Relaxed structures from a DFT study of an ordered monolayer of the silanetriol C11H24O3Si (O-H* + R-Si(OH)3 → O-Si(OH)2R* + H2O, R = undec-10-enyl) on β-Si3N4(0001) with 6.0 OH and 6.0 NH per nm²

They can include metastable forms, forms that only their symmetry keeps from distorting, and reference structures, such as a clean host or a free molecule. Many lattices were held, and may come from another functional. Learned potentials proposed many of the starting structures, and made any amorphous part.

A slab (22 C, 56 H, 20 N, 7 O and 17 Si atoms), relaxed in rev-vdW-DF2 with the first 20 atoms held:
122
Lattice="6.5791 3.7984 0 -6.5791 3.7984 0 0 0 42" pbc="T T F"
H 1.971 1.461 1
H 4.328 4.775 1
H 0.28 5.159 1
H -0.657 2.727 1.36
H -3.89 3.005 1.359
H -2.033 5.664 1.36
Si 1.52 2.207 2.197
N -0.203 2.392 2.197
N -4.406 2.779 2.197
N 2.193 3.798 2.197
Si 3.908 4.011 2.197
Si 1.152 5.177 2.197
N -1.97 6.225 2.197
N 1.97 1.372 3.649
Si -1.152 2.42 3.649
Si -3.908 3.586 3.649
N -2.193 3.798 3.649
N 4.406 4.818 3.649
N 0.203 5.205 3.649
Si -1.52 5.389 3.649
Si 1.517 2.206 5.116
N -0.214 2.39 5.107
N -4.4 2.792 5.111
N 2.193 3.799 5.121
Si 3.911 4.005 5.108
Si 1.151 5.184 5.112
N -1.967 6.21 5.115
N 1.979 1.384 6.587
Si -1.152 2.408 6.578
Si -3.916 3.59 6.587
N 4.394 4.818 6.563
N 0.207 5.189 6.57
Si -1.511 5.397 6.597
N -2.192 3.798 6.704
N -0.146 2.375 7.976
N -4.472 2.755 7.976
Si 3.893 4.044 8.031
Si 1.142 5.149 8.034
N -1.961 6.291 8.002
Si 1.556 2.217 8.051
N 2.198 3.798 8.12
H -0.578 2.938 8.714
H -3.85 2.836 8.789
H -2.124 5.7 8.831
O 4.261 4.936 9.362
O 1.927 1.493 9.502
O 0.302 5.039 9.464
H 0.296 0.252 9.655
H -0.285 5.783 9.73
O 6.374 3.832 10.474
H 0.069 2.926 10.637
Si -1.433 1.134 10.731
O -2.315 4.956 10.676
O -3.996 2.989 10.809
H -1.72 4.171 10.823
Si -3.927 4.644 10.838
H 1.709 6.349 10.805
O -0.809 2.673 10.984
H 3.261 4.161 12.128
C 4.291 4.506 12.323
C 2.034 1.428 12.512
H 0.937 1.515 12.544
H 2.436 2.427 12.752
H -1.689 6.27 12.781
H -2.393 1.661 12.871
H 6.161 3.645 13.059
C 5.074 3.487 13.174
H -4.473 3.199 13.278
H -2.957 4.071 13.443
C -4.055 4.187 13.543
C 4.753 3.543 14.667
H 3.658 3.486 14.828
C -4.367 4.441 15.021
H 5.065 4.527 15.071
H -1.515 5.245 15.088
H 1.118 0.718 15.173
H -0.049 6.22 15.157
H 2.64 1.607 15.351
C -1.122 6.221 15.432
H 2.333 6.141 15.522
H -2.71 3.199 15.61
C -3.787 3.295 15.856
C -1.239 6.308 16.952
H 4.273 2.549 17.248
H 5.784 3.463 17.3
H -1.038 4.19 17.345
H 0.493 5.064 17.289
C -3.922 3.403 17.374
H -2.2 2.145 17.711
H -4.99 3.451 17.661
H -3.466 4.348 17.726
C -0.551 5.136 17.652
H 2.845 5.076 17.739
C -3.247 2.217 18.068
C -0.541 5.233 19.176
H 1.18 3.946 19.41
H -0.043 6.176 19.477
C -3.239 2.275 19.594
H -0.365 3.113 19.6
H -1.579 5.311 19.556
H -1.495 1.013 19.79
C 0.167 4.053 19.841
H -2.751 3.211 19.926
H 3.557 3.938 19.92
H 2.302 6.122 19.974
C 4.064 4.877 20.216
C 0.285 4.198 21.364
H 1.986 2.792 21.514
H 0.804 5.156 21.575
C 4.171 4.948 21.744
H -0.717 4.292 21.82
H 5.972 3.683 21.882
H -1.918 2.108 22.004
C 1.046 3.078 22.007
H 3.167 4.97 22.204
C 4.973 3.82 22.319
C 0.685 2.43 23.118
C 4.572 3 23.294
H 1.295 1.629 23.539
H -0.239 2.674 23.651
H -1.363 6 23.67
H 3.587 3.106 23.758

A slab (22 C, 56 H, 20 N, 7 O and 17 Si atoms), relaxed in rev-vdW-DF2 with the first 20 atoms held:
122
Lattice="6.5791 3.7984 0 -6.5791 3.7984 0 0 0 42" pbc="T T F"
H 1.971 1.461 1
H 4.328 4.775 1
H 0.28 5.159 1
H -0.657 2.727 1.36
H -3.89 3.005 1.359
H -2.033 5.664 1.36
Si 1.52 2.207 2.197
N -0.203 2.392 2.197
N -4.406 2.779 2.197
N 2.193 3.798 2.197
Si 3.908 4.011 2.197
Si 1.152 5.177 2.197
N -1.97 6.225 2.197
N 1.97 1.372 3.649
Si -1.152 2.42 3.649
Si -3.908 3.586 3.649
N -2.193 3.798 3.649
N 4.406 4.818 3.649
N 0.203 5.205 3.649
Si -1.52 5.389 3.649
Si 1.512 2.205 5.124
N -0.219 2.379 5.114
N -4.401 2.792 5.107
N 2.197 3.799 5.131
Si 3.918 4.004 5.12
Si 1.156 5.183 5.098
N -1.964 6.211 5.109
N 0.212 5.191 6.549
N 1.964 1.398 6.609
Si -1.161 2.401 6.591
Si -3.915 3.608 6.571
N -2.198 3.791 6.634
N 4.417 4.779 6.604
Si -1.507 5.37 6.568
N -4.42 2.74 7.945
N -0.18 2.442 7.988
Si 1.163 5.159 7.992
N -1.99 6.202 8.006
Si 1.496 2.222 8.079
Si 3.914 3.987 8.073
N 2.199 3.799 8.179
H -2.374 5.554 8.703
H -0.654 2.86 8.804
H -4.177 3.196 8.827
H -0.45 5.897 9.344
O 0.283 5.237 9.409
O 1.919 1.443 9.485
O 4.449 4.629 9.486
O -1.855 3.263 10.257
H 1.642 5.511 10.344
Si -2.522 1.829 10.71
H -2.104 4.11 10.714
O 2.42 5.815 10.894
Si 2.02 1.648 11.125
O -2.87 5.51 11.288
H -4.865 3.27 11.607
H 1.755 4.03 11.719
H 0.212 3.189 11.787
O -5.204 4.162 11.899
C 1.283 3.092 12.031
H -2.521 5.848 12.133
H -0.886 1.049 12.438
C -1.955 1.319 12.411
H 4.053 4.221 12.72
H -1.663 3.358 13.1
H -3.329 2.802 13.223
C -2.282 2.481 13.371
C 1.488 2.904 13.552
H 2.555 2.684 13.774
H 0.938 2.012 13.897
H 1.648 5.01 14.061
H 0.016 4.353 14.206
C 1.082 4.119 14.393
C -2.1 2.205 14.863
H -1.04 1.981 15.088
H 3.905 5.1 15.146
H -3.645 3.593 15.442
H -2.035 4.308 15.364
C -2.582 3.399 15.688
C 1.301 3.888 15.89
H 2.375 3.681 16.074
H 0.767 2.967 16.198
H 1.383 5.971 16.487
H -0.223 5.247 16.611
C 0.852 5.046 16.783
C -2.436 3.242 17.198
H -2.953 2.319 17.525
H -1.37 3.101 17.458
H -2.495 5.364 17.63
H -4.068 4.567 17.705
C -2.999 4.437 17.967
C 1.087 4.773 18.27
H 2.167 4.598 18.443
H 0.586 3.825 18.549
H 1.081 6.843 18.916
H -0.486 6.04 19.056
C 0.601 5.887 19.199
C -2.862 4.306 19.482
H -3.33 3.359 19.812
H -1.792 4.22 19.751
H 3.553 2.626 19.931
H 2.018 1.753 19.986
C -3.488 5.47 20.249
C 0.888 5.585 20.67
H 1.979 5.471 20.82
H 0.452 4.605 20.943
H -5.881 3.846 21.313
C 0.343 6.648 21.641
H -0.757 6.673 21.576
C -3.34 5.318 21.769
H -2.27 5.288 22.03
H -3.755 4.336 22.06
H 1.453 2.639 22.44
C 2.547 2.604 22.539
C 0.783 6.395 23.054
H -4.754 2.858 23.281
C 3.153 3.523 23.295
H 4.238 3.537 23.426
H 2.581 4.293 23.814
H -0.992 5.539 23.86
C 0.047 5.838 24.019
H 0.458 5.655 25.014

A slab (22 C, 56 H, 20 N, 7 O and 17 Si atoms), relaxed in rev-vdW-DF2 with the first 20 atoms held:
122
Lattice="6.5791 3.7984 0 -6.5791 3.7984 0 0 0 42" pbc="T T F"
H 1.971 1.461 1
H 4.328 4.775 1
H 0.28 5.159 1
H -0.657 2.727 1.36
H -3.89 3.005 1.359
H -2.033 5.664 1.36
Si 1.52 2.207 2.197
N -0.203 2.392 2.197
N -4.406 2.779 2.197
N 2.193 3.798 2.197
Si 3.908 4.011 2.197
Si 1.152 5.177 2.197
N -1.97 6.225 2.197
N 1.97 1.372 3.649
Si -1.152 2.42 3.649
Si -3.908 3.586 3.649
N -2.193 3.798 3.649
N 4.406 4.818 3.649
N 0.203 5.205 3.649
Si -1.52 5.389 3.649
Si 1.515 2.202 5.105
N -0.218 2.398 5.115
N -4.399 2.787 5.111
N 2.186 3.797 5.121
Si 3.904 4.006 5.105
Si 1.147 5.183 5.125
N -1.96 6.216 5.112
N 1.991 1.382 6.55
Si -1.156 2.398 6.584
Si -3.909 3.594 6.579
N 4.366 4.823 6.566
N 0.21 5.208 6.605
Si -1.513 5.403 6.593
N -2.186 3.798 6.698
Si 1.534 2.194 8.024
N -0.173 2.321 7.995
N -4.414 2.751 8.007
Si 3.849 4.022 8.012
N -1.991 6.289 7.984
N 2.152 3.787 8.124
Si 1.125 5.174 8.093
H -3.643 2.671 8.681
H -0.64 1.86 8.785
H -2.135 5.672 8.793
H -1.724 3.545 9.15
H -4.626 4.224 9.322
O 4.241 4.927 9.347
O 2.072 1.402 9.37
O 0.336 5.273 9.529
O -1.869 3.953 10.033
H 3.138 2.472 10.523
Si -0.424 4.41 10.72
Si 4.027 4.644 10.985
O 0.408 3.028 11.086
H 1.39 3.088 11.222
O 3.186 3.217 11.168
H -0.443 1.51 11.478
H 2.002 6.013 11.484
O -1.047 0.734 11.619
C -3.575 2.082 11.93
H -3.089 3.069 11.887
H -1.786 5.841 12.091
C -0.806 5.366 12.256
H -0.114 6.217 12.353
H 2.356 4.436 13.43
C 2.906 5.394 13.391
H -1.455 3.648 13.464
C -0.874 4.582 13.581
H 3.924 5.162 13.761
H 0.137 4.265 13.894
H 1.221 6.598 14.06
H -3.781 3.545 14.336
C -4.32 2.579 14.368
H -2.556 5.684 14.368
C -1.516 5.448 14.671
H -0.994 6.425 14.705
H 1.777 4.825 15.789
C 2.282 5.812 15.787
H -2.04 3.857 16.051
C -1.522 4.835 16.07
H 3.334 5.602 16.068
H -0.483 4.622 16.386
H 0.585 6.869 16.632
H 3.337 2.129 16.804
C -4.927 2.896 16.863
H -4.446 3.892 16.86
H 4.878 2.945 17.074
C -2.189 5.749 17.101
H 1.32 5.057 18.235
C 1.792 6.06 18.247
H 2.868 5.876 18.444
C -2.15 5.213 18.533
H -2.639 4.221 18.571
H -1.098 5.041 18.831
H 2.702 2.504 19.251
H 0.12 6.988 19.279
H -4.945 4.095 19.396
C 1.213 6.87 19.407
C 3.762 2.354 19.538
H 4.233 3.355 19.471
H 1.13 5.167 20.744
C 1.516 6.205 20.749
H -3.965 2.314 20.86
C -2.746 5.66 20.983
H -3.211 4.661 21.061
H -1.687 5.522 21.271
H 2.081 2.93 21.707
H 3.601 3.827 21.851
H -5.339 4.201 21.928
C 3.149 2.822 21.971
H -0.154 6.901 21.957
C 0.949 6.933 21.977
C 1.467 6.33 23.249
C 3.275 2.391 23.4
H -4.055 2.729 23.47
H -2.281 6.125 23.792
H 1.22 2.137 23.863
H -0.281 5.31 23.884
C 0.77 5.544 24.073
C 2.258 2.08 24.206
H 1.225 5.092 24.956
H 2.418 1.76 25.237

A slab (11 C, 34 H, 20 N, 5 O and 16 Si atoms), relaxed in rev-vdW-DF2 with the first 20 atoms held:
86
Lattice="6.5791 3.7984 0 -6.5791 3.7984 0 0 0 42" pbc="T T F"
H 1.971 1.461 1
H 4.328 4.775 1
H 0.28 5.159 1
H -0.657 2.727 1.36
H -3.89 3.005 1.359
H -2.033 5.664 1.36
Si 1.52 2.207 2.197
N -0.203 2.392 2.197
N -4.406 2.779 2.197
N 2.193 3.798 2.197
Si 3.908 4.011 2.197
Si 1.152 5.177 2.197
N -1.97 6.225 2.197
N 1.97 1.372 3.649
Si -1.152 2.42 3.649
Si -3.908 3.586 3.649
N -2.193 3.798 3.649
N 4.406 4.818 3.649
N 0.203 5.205 3.649
Si -1.52 5.389 3.649
Si 1.511 2.208 5.113
N -0.22 2.397 5.113
N -4.401 2.792 5.115
N 2.196 3.799 5.131
Si 3.916 4.005 5.108
Si 1.152 5.183 5.112
N -1.962 6.211 5.108
N 1.953 1.388 6.581
Si -1.161 2.417 6.587
Si -3.926 3.599 6.592
N 4.41 4.808 6.568
N 0.211 5.184 6.573
Si -1.51 5.391 6.581
N -2.201 3.802 6.685
N -0.18 2.407 8.024
N -4.462 2.753 7.98
Si 3.888 4.039 8.035
Si 1.14 5.169 8.049
N -1.996 6.263 7.983
Si 1.537 2.202 8.056
N 2.185 3.804 8.182
H -0.49 3.139 8.678
H -2.354 5.649 8.724
H -4.06 3.098 8.855
H -1.285 1.406 9.288
O 2.047 1.379 9.384
O 4.375 4.853 9.396
O 0.222 5.071 9.437
H -0.483 5.742 9.552
H 3.996 3.511 10.682
H 0.908 3.81 10.8
Si 2.307 1.953 10.949
O 3.836 2.582 10.967
H -2.8 3.106 11.017
O 1.126 3.025 11.348
H -5.177 3.668 11.828
H -1.538 1.042 12.035
C -3.015 3.443 12.051
C -4.3 4.293 12.086
H -2.151 4.062 12.352
H 2.627 5.374 12.607
C -1.842 1.37 13.048
C -3.116 2.214 12.956
H -0.705 6.367 12.973
H -4.487 4.653 13.115
H -1.002 1.981 13.423
H 3.612 3.423 13.6
C 4.522 3.95 13.945
H -3.404 2.546 13.975
H 0.053 4.07 14.03
C -0.909 6.739 13.996
H 0.014 7.234 14.349
H -2.192 5.095 14.544
C -1.256 5.562 14.909
H 1.945 2.833 14.974
H 4.3 4.296 14.974
C -0.183 4.48 15.031
H 0.757 4.926 15.411
C 1.517 2.079 15.638
H -1.606 2.952 15.591
H -4.438 5.007 15.858
H -1.493 5.951 15.919
C -0.643 3.358 15.962
C 0.3 2.211 16.172
H -0.072 1.419 16.836
H -0.893 3.788 16.953

A slab (11 C, 34 H, 20 N, 5 O and 16 Si atoms), relaxed in rev-vdW-DF2 with the first 20 atoms held:
86
Lattice="6.5791 3.7984 0 -6.5791 3.7984 0 0 0 42" pbc="T T F"
H 1.971 1.461 1
H 4.328 4.775 1
H 0.28 5.159 1
H -0.657 2.727 1.36
H -3.89 3.005 1.359
H -2.033 5.664 1.36
Si 1.52 2.207 2.197
N -0.203 2.392 2.197
N -4.406 2.779 2.197
N 2.193 3.798 2.197
Si 3.908 4.011 2.197
Si 1.152 5.177 2.197
N -1.97 6.225 2.197
N 1.97 1.372 3.649
Si -1.152 2.42 3.649
Si -3.908 3.586 3.649
N -2.193 3.798 3.649
N 4.406 4.818 3.649
N 0.203 5.205 3.649
Si -1.52 5.389 3.649
Si 1.51 2.204 5.123
N -0.22 2.393 5.114
N -4.402 2.795 5.105
N 2.196 3.799 5.141
Si 3.919 4.001 5.113
Si 1.155 5.187 5.11
N -1.968 6.204 5.108
N 1.931 1.381 6.603
Si -1.167 2.403 6.585
Si -3.924 3.599 6.579
N 4.439 4.767 6.584
N 0.218 5.215 6.575
Si -1.508 5.378 6.573
N -2.199 3.794 6.651
N -0.197 2.443 8.028
N -4.367 2.702 7.956
Si 1.169 5.166 8.039
N -2.027 6.198 8.013
Si 1.509 2.199 8.092
Si 3.894 4.005 8.061
N 2.19 3.787 8.209
H -2.499 5.541 8.65
H -3.706 2.844 8.732
H -0.517 3.18 8.674
H -1.225 1.399 9.174
H -0.642 5.75 9.167
O 1.94 1.384 9.423
O 4.45 4.832 9.373
O 0.176 5.218 9.373
O -2.811 3.68 10.345
H 0.877 6.361 10.631
H -2.591 2.779 10.655
Si -4.257 4.373 10.812
H 3.662 3.212 11.015
O -5.372 3.261 11.247
H -1.736 1.483 11.901
C 3.657 2.79 12.035
C 2.5 1.791 12.195
H -1.955 6.064 12.155
H 1.54 2.339 12.258
H -0.834 3.75 12.736
H 2.616 4.497 12.845
C -1.847 1.136 12.947
C 3.563 3.952 13.026
H -3.983 5.039 13.149
H -0.9 0.609 13.167
H -2.988 2.824 13.679
H 0.134 5.987 13.651
C -0.89 3.366 13.776
C -2.015 2.335 13.882
H 0.079 2.871 13.976
H 3.49 3.552 14.058
H -2.02 5.044 14.546
H 0.972 0.678 14.58
C -1.056 4.537 14.745
C 0.077 5.56 14.67
H 1.047 5.057 14.845
H -2.08 1.975 14.927
C -5.618 3.958 15.547
H 5.492 3.35 15.556
C -0.085 6.695 15.694
H -1.128 4.142 15.776
H -3.962 5.063 16.288
C -4.711 4.289 16.47
H -0.061 6.282 16.718
H -4.684 3.795 17.445

A slab (11 C, 34 H, 20 N, 5 O and 16 Si atoms), relaxed in rev-vdW-DF2 with the first 20 atoms held:
86
Lattice="6.5791 3.7984 0 -6.5791 3.7984 0 0 0 42" pbc="T T F"
H 1.971 1.461 1
H 4.328 4.775 1
H 0.28 5.159 1
H -0.657 2.727 1.36
H -3.89 3.005 1.359
H -2.033 5.664 1.36
Si 1.52 2.207 2.197
N -0.203 2.392 2.197
N -4.406 2.779 2.197
N 2.193 3.798 2.197
Si 3.908 4.011 2.197
Si 1.152 5.177 2.197
N -1.97 6.225 2.197
N 1.97 1.372 3.649
Si -1.152 2.42 3.649
Si -3.908 3.586 3.649
N -2.193 3.798 3.649
N 4.406 4.818 3.649
N 0.203 5.205 3.649
Si -1.52 5.389 3.649
Si 1.508 2.201 5.111
N -0.22 2.393 5.109
N -4.393 2.789 5.113
N 2.189 3.794 5.129
Si 3.908 4.006 5.107
Si 1.153 5.186 5.119
N -1.961 6.214 5.113
N 1.946 1.37 6.574
Si -1.157 2.414 6.58
Si -3.908 3.597 6.584
N 4.378 4.826 6.565
N 0.229 5.231 6.59
Si -1.497 5.399 6.588
N -2.191 3.805 6.676
Si 1.53 2.225 8.035
N -0.16 2.423 7.968
N -4.387 2.757 8.045
Si 3.892 4.027 8.024
N -1.994 6.275 7.974
Si 1.128 5.168 8.088
N 2.189 3.804 8.163
H -3.565 2.589 8.644
H -0.604 2.848 8.786
H -2.007 5.703 8.823
H -4.567 4.185 9.126
O 1.973 1.355 9.391
O 4.331 4.895 9.364
O 0.195 5.12 9.436
H 0.021 5.974 9.92
H 0.467 0.571 10.481
H 3.178 2.584 10.653
O 6.354 3.715 10.728
Si 4.786 4.273 10.837
H -3.38 3.088 11.086
O 3.944 2.903 11.172
H -1.071 2.502 11.943
H 2.038 1.288 12.055
C -1.933 1.822 12.103
C -3.228 2.654 12.093
H 2.473 5.807 12.284
H 1.311 3.598 12.804
H -2.269 4.4 12.906
H -1.769 1.372 13.101
C -3.174 3.798 13.11
C -4.386 4.729 13.089
H -5.305 4.175 13.361
H 3.352 2.601 13.808
C 1.277 3.201 13.839
H 0.175 5.811 13.776
C 2.367 2.142 14.007
H 0.285 2.728 13.952
H -3.043 3.376 14.127
H 2.348 4.895 14.673
C 1.395 4.354 14.837
C 0.222 5.334 14.775
H -0.722 4.769 14.887
H 2.388 1.802 15.063
H -5.397 3.248 15.734
H -0.035 1.591 15.94
H 4.68 2.93 15.939
C 5.635 3.472 15.919
H 1.455 3.937 15.862
C 0.285 6.414 15.865
C -0.962 1.009 15.951
H -1.898 1.569 16.006
H 0.402 5.902 16.841
